| Compound | Case | Method | Remark | Ground-state Bader charge of Cu [e] | Bader atomic charge q(Cu) in the core-hole final state, hole charge counted [e] | Initial-state ΔBE(Cu 2p3/2) range across like atoms (max − min) [eV] |
|---|---|---|---|---|---|---|
| pristine Cu(111) | surface Cu atom (bonded to 9 Cu, and to C of the adsorbate; 0.1 Å above the adsorbate-free surface's top heavy atom; one of 2 alike) beside intact adsorbed tricarbonyl(1,3-cyclohexadiene)ruthenium, coverage = 1.14/nm2 | r2SCAN on r2SCAN+rVV10 geometries | at best metastable, as a reacted form is lower | 0.05 | 0.52 | 0.17 |